compound & space group & system & functional & remark & result \\
\hline
a-Ga-Zn-O (cation ratio Ga:Zn = 1:5) & - & Ga atom (bonded to 4 O; 3.56 Å from the defect) at interstitial H (charge -1; as H on metal; nearest metals Zn at 1.6 Å, Zn at 1.7 Å, Ga at 3.3 Å, Zn at 3.4 Å and Zn at 3.5 Å) & DFT (r2SCAN) & not checked against measurements; a learned potential made the glass; usually not the lowest form at this charge; includes a lasting rearrangement of the glass; without the cell's charged background, about 0.2 eV higher per unit of positive charge; with the core hole its sign may differ & initial-state Ga 1s binding-energy shift (relative to its element's mean in the defect-free film) 0.45 eV; initial-state Ga 1s binding-energy shift (relative to the same atom without the defect) 0.14 eV \\
TiC(110)/FE-Hf$_{0.5}$Zr$_{0.5}$O$_{2}$(001) (Pca2_1)/TiC(110) junction at zero bias (short circuit) & - & 8 cation planes thick, ordered alloy, rock-salt TiC strained to fit the film, single domain, polarization counted from cubic fluorite & r2SCAN+rVV10 & not checked against measurements & lower principal strain of the electrode to fit the film (positive if tensile) -0.8 %; higher principal strain of the electrode to fit the film (positive if tensile) 1.0 % \\
amorphous In-Zn oxide (In:Zn = 5:1) & - & O atom (bonded to 3 In and 1 Zn; 3.93 Å from the defect) at an O vacancy with one H 2.3 Å away (charge -1; as H on metal; the missing O was bonded to 1 In and 2 Zn; the metals nearest to the vacant site are Zn at 1.5 Å, Zn at 1.6 Å, In at 1.8 Å, In at 3.0 Å and In at 3.7 Å) & DFT (r2SCAN) & not checked against measurements; a learned potential made the glass; it may ionize in a larger cell; metals trap two of the electrons, and in HSE06 such forms are almost never as stable as charge +1; without the cell's charged background, about 0.2 eV higher per unit of positive charge; with the core hole its sign may differ & initial-state O 1s binding-energy shift (relative to its element's mean in the defect-free film) 0.12 eV; initial-state O 1s binding-energy shift (relative to the same atom without the defect) -0.04 eV \\
amorphous oxide with a metal composition of In:Ga:Zn = 1:4:1 & - & In atom (with a share of the trapped electrons; neighbours O at 2.11, 2.30, 2.44 and 2.55 Å; nearest metal Ga at 2.75 Å; 3.47 Å from the defect) at interstitial H (charge -1; as a hydroxyl; nearest metals Ga at 2.5 Å, Zn at 2.7 Å, In at 2.7 Å, Ga at 3.0 Å and In at 3.0 Å) & HSE06 ΔSCF on r2SCAN geometries & not checked against measurements; a learned potential made the glass; it may ionize in a larger cell; metals trap two of the electrons, and in HSE06 such forms are almost never as stable as charge +1; includes a lasting rearrangement of the glass; without the cell's charged background, about 0.2 eV higher per unit of positive charge & core-level In 3d binding-energy shift (relative to its element's mean in the defect-free film) -0.83 eV \\
InN(0001) surface with spectator H adatoms away from the reaction site & - & reaction GaCH3(g) + NH2* → NH(GaH(CH3))* (insertion in a surface bond) at a surface In atom, three-quarters of the surface atoms H-terminated, an adjacent In among them, A = 1.30 nm² per cell & rev-vdW-DF2//r2SCAN+rVV10 & not checked against measurements; its electronic state is in doubt; the path was followed in a higher electronic state; the surface has already gained unpaired spins; the surface rearranged as it relaxed & activation barrier (from the adsorbed state) 1.51 eV \\
reaction Ru(cyclo[CCHCHCHCH])(Cp)* → Ru(Cp)* + cyclo[CCHCHCHCH]* on Ru(0001) & - & - & harmonic transition-state theory on r2SCAN+rVV10//rev-vdW-DF2 & the same calculation in rev-vdW-DF2 missed its lab check on barriers; an adsorbate's ring lies on the surface, and has nearly left its metal & log10 of the forward rate constant in s⁻¹ (200 °C) 4.5; log10 of the forward rate constant in s⁻¹ (300 °C) 6.0; log10 of the forward rate constant in s⁻¹ (400 °C) 7.1 \\
amorphous SiO$_{2}$ with an OH coverage of 4.1 nm⁻² & - & etch step (*O)2Si(OH)2 + HF(g) + NH3(g) → (*O)SiF(OH)2 + *OH + NH3(g) (HF breaking the Si-O back bond, with NH3 as the proton's relay), 1.45 nm² cell, Si site starting with 1.60, 1.63, 1.64 and 1.64 Å bonds to O & HSE06-D3(BJ)//r2SCAN+rVV10 & not checked against measurements; a better way to the gas may need less; one patch of a glass that a learned potential made; one site of one small amorphous model; the surface is metastable, as it has a lower form & desorption energy of the gaseous product 0.72 eV \\
polar orthorhombic HfO$_{2}$ & Pca2$_{1}$ & Sr$_{\mathrm{Hf}}$–C$_{\mathrm{O}}$ center, charge -1, at a 3-fold site of O, C1 symmetry, local vibrational mode: the highest of 2, mainly a stretch of O-C & DFT (r2SCAN) & its lab check passed, but had no case like this & harmonic wavenumber 892 cm-1; harmonic wavenumber (¹³C in place of ¹²C at the defect's C) 870 cm-1; harmonic wavenumber (¹⁸O in place of ¹⁶O at an O 1.47 Å from the defect's C) 877 cm-1 \\
gaseous Se(tBu)2 & - & name: bis(tert-butyl)selenium & G0W0@ωB97X-D3(BJ)//ωB97X-D3(BJ) & - & binding energy of occupied level 1 (counted from the highest, with levels of like energy grouped) 7.9 eV; binding energy of occupied level 2 (counted from the highest, with levels of like energy grouped) 9.8 eV; binding energy of occupied level 3 (counted from the highest, with levels of like energy grouped) 10.4 eV; binding energy of occupied level 4 (counted from the highest, with levels of like energy grouped) 12.0 eV; binding energy of occupied level 5 (counted from the highest, with levels of like energy grouped) 12.2 eV; binding energy of occupied level 6 (counted from the highest, with levels of like energy grouped) 13.2 eV \\
Si$_{2}$CN$_{4}$ & Aea2 & Sr$_{\mathrm{C}}$ defect & DFT (r2SCAN) & this charge state isn't settled & distance from the Sr atom to its nearest neighbour, N (charge -2) 2.19 Å; displacement of the Sr atom from the lattice site (charge -2) 1.85 Å \\
oxidation of the Si-Si bond in the SiF$_{3}$-Si(SiH$_{3}$)$_{2}$GeH$_{3}$ cluster (a model for SiGe) by CH3C(O)OOH in aqueous medium & - & stepwise oxidative pathway, 1 M etchant, 3 added explicit waters & r2SCAN-D4/SMD//B3LYP-D4 & this method missed its lab check & Gibbs energy barrier at 25 °C (largest rise from the reactants or any minimum reached first) 25.5 kJ/mol; log10 of the Eyring rate per bond in s⁻¹ (25 °C, 1 mol/L of etchant) 8.3 \\
bare GaAs(110) & - & etch step (*AsH)(*F)GaF2 → the surface without it + GaF3(g) (GaF3 leaving; once the site has reacted with 3 HF), 1.35 nm² cell & HSE06-D3(BJ)//r2SCAN+rVV10 & not checked against measurements; it's only for a move to another site; the saddle may be that of another motion & activation barrier 0.54 eV; reverse barrier (from the adsorbed products) 0.50 eV; overall barrier (largest rise from any state to a later one, desorption included) 1.92 eV \\
wurtzite AlN & - & Sr$_{\mathrm{Al}}$ defect, charge 0, spin 1/2, about Cs symmetry, nucleus: Al with 4 N at 1.86 to 1.93 Å, 1.93 Å from the atom with the most spin & hybrid DFT (HSE06) & - & quadrupole coupling eQVzz/h of ²⁷Al 9.32 MHz; field-gradient asymmetry η 0.37; net spin on the atom (in its Voronoi cell) 0.000 electrons; net s spin on the atom (in its PAW sphere) -0.002 electrons; net p spin on the atom (in its PAW sphere) -0.005 electrons; net d spin on the atom (in its PAW sphere) 0.003 electrons \\
V_Ga near the interface of SiO$_{2}$ on the polar faces of GaN & - & 0.6 Å deep in GaN from interface 1, the Ga-polar (0001) face of GaN in contact with SiO$_{2}$, coordinated by 3 N and 1 O & hybrid DFT (HSE06) & one site in one model; a metastable level; includes a wider rearrangement of the stack; the carrier is trapped on other atoms nearby; not converged with the cell's size; this method missed its lab check & transition level above valence band of GaN (+3/+2) 1.44 eV; transition level below conduction band of GaN (+3/+2) 1.78 eV; transition level above valence band of amorphous SiO2 (+3/+2) 2.47 eV; transition level below conduction band of amorphous SiO2 (+3/+2) 5.00 eV \\
fluorinated ($\bar{1}$11) surface of monoclinic ZrO$_{2}$ with 18.0 F atoms per nm² & - & ligand transfer F* + AlCl(CH3)2 → Cl* + AlF(CH3)2, which hands Cl to a top Zr atom (originally bonded to 5 F and 3 O; already with 1 Cl in place of as many F), lateral cell area of 1.33 nm² & RPBE//r2SCAN+rVV10 & not checked against measurements; the starting surface has a lower form; the surface is metastable, as it has a lower form & adsorption energy before reaction (negative if bound) -0.04 eV; reaction energy (from the separated reactants to the adsorbed products, before desorption) 0.63 eV \\
elementary step MoO$_{2}$Cl$_{2}$* → MoOCl$_{2}$* + O* on CH$_{3}$-covered Mo(110) with 3.6 preadsorbed CH$_{3}$ per nm² & - & simulation cell of 1.12 nm² in the surface plane & harmonic transition-state theory on rev-vdW-DF2 & this method missed its lab check on clean surfaces' barriers; may be too fast, as any rise to the separated fragments isn't counted & log10 of the forward rate constant in s⁻¹ (200 °C) 11.2; log10 of the forward rate constant in s⁻¹ (300 °C) 11.4; log10 of the forward rate constant in s⁻¹ (400 °C) 11.6; log10 of the reaction probability per collision from the gas (300 °C, if the layer doesn't block it) 0.0 \\
Si-I & - & Sn$_{\mathrm{Si}}$–Au$_{\mathrm{Si}}$ center, charge 0, spin 1/2, about Cs symmetry, nucleus: Au with 3 Si at 2.36 to 2.40 Å and 1 Sn at 2.67 Å, part of the defect, 2.4 Å from the atom with the most spin & PBEsol on HSE06 geometries & - & net spin on the atom (in its Voronoi cell) 0.144 electrons \\
Ni thermal ALD on the Ni(111) surface with alternating Ni(dmap)2 and CH$_{3}$CH(CH$_{3}$)OH pulses, Ni(dmap)2 first & - & doses: 10 Pa for 2 s then 100 Pa for 10 s, with 5 s purges, dmap: 1-dimethylamino-2-propoxide & a mean-field microkinetic model on optB88-vdW//rev-vdW-DF2 (worse than guessing on published processes) & this model missed its lab check; the model has no sink for the precursor's carbon, so any that stays limits growth; unlimited, CVD-like growth from an endless supply of gas, with solid C favoured & net Ni growth per cycle (400 °C) 11 atoms/nm² \\
regular As-As bond with an added O atom near the Al$_{2}$O$_{3}$/As-terminated In$_{0.5}$Ga$_{0.5}$As(001) interface & - & 1.2 Å deep in In$_{0.5}$Ga$_{0.5}$As, interface 1, top As-terminated In$_{0.5}$Ga$_{0.5}$As(001)/Al$_{2}$O$_{3}$ interface & HISS & one site in one model; the passivant doesn't stay bonded at the defect; the defect moves or rebonds away from this site; not checked against measurements & binding energy (positive if bound) relative to a free O atom (Fermi level at mid-gap of In0.5Ga0.5As) 5.13 eV; binding energy (positive if bound) relative to a free O atom (Fermi level at the CBM of In0.5Ga0.5As) 5.97 eV \\
clean RuAl(110) surface & - & etch step CF4(g) → CF3 (on 2 Ru) + F (on 1 Al and 1 Ru) (CF4 breaking its C-F bond), lateral cell area of 1.00 nm² & r2SCAN+rVV10 & r2SCAN+rVV10's magnetism here may be an artefact & Bader charge of the reacting C atom at the transition state 2.27 e; Bader charge of the reacting F atom at the transition state -0.77 e \\
clean alpha-Al$_{2}$O$_{3}$ (1$\bar{1}$02) & - & etch step Cl2(g) → Cl (on 1 Al) + Cl (on 1 O) (Cl2 breaking its Cl-Cl bond), periodic slab with a lateral area of 1.22 nm² & transition-state theory on rev-vdW-DF2//r2SCAN+rVV10 & not checked against measurements; a lower path may exist & log10 of the rate of crossing the barrier in s⁻¹ (from the gas at 1 Torr, per free site, 600 °C) 3.8; log10 of the rate constant of crossing the barrier in s⁻¹ (from the adsorbed state, 25 °C) 4.9; log10 of the rate constant of crossing the barrier in s⁻¹ (from the adsorbed state, 250 °C) 8.0; log10 of the rate constant of crossing the barrier in s⁻¹ (from the adsorbed state, 600 °C) 9.6 \\
a parallel bilayer of WS2 sliding from AbA BcB to AbA CaC stacking & - & at -1% biaxial strain, sites lettered from the bottom, anions in capitals & optB86b-vdW & not checked against measurements & peak interlayer shear stress 458 MPa \\
BF$_{3}$/In$_{0.5}$Ga$_{0.5}$As(110), clean surface & - & molecular adsorption, coverage 0.69 nm⁻² & r2SCAN+rVV10 & this method missed its lab check; the alloy is an ordered stand-in & adsorption energy (negative if bound) -0.64 eV \\
wurtzite GaN with Be on 16.7% of the cation sites and Ge on 16.7% of the cation sites & - & stress-free, one quasi-random Ga32Be8Ge8N48 cell & r2SCAN+rVV10 & not checked against measurements & longitudinal sound speed along c at open circuit 8.40 km/s \\